According to r2SCAN on HSE06 geometries, Al on Si's site next to interstitial H in α-quartz SiO2 (P3221) (charge -1, spin 1/2, about C1 symmetry, nucleus: O with 1 Si at 1.57 Å and 1 Al at 1.73 Å, 2.24 Å from the atom with the most spin) (remark: this charge is never the stable one) has a nuclear quadrupole coupling constant of ¹⁷O of -3.44 MHz and a Voronoi atomic spin population ρ of 0.037 electrons.